formula; space group; case; theory; nearest-neighbour P–Ge distance, charge state 0 [Å]; P dopant offset from the lattice site at q = 0 [Å]; nearest-neighbour P–Ge distance, charge state -1 [Å]; P dopant offset from the lattice site at q = -1 [Å]
Ge4S3Se; P-1, #2; S-site P (PS), atomically ordered alloy, substitution at the 2i Wyckoff site, 3 neighbouring Ge atoms, average site–Ge distance 2.44 Å; DD-RSH-CAM; 2.42; 0.15; 2.44; 0.15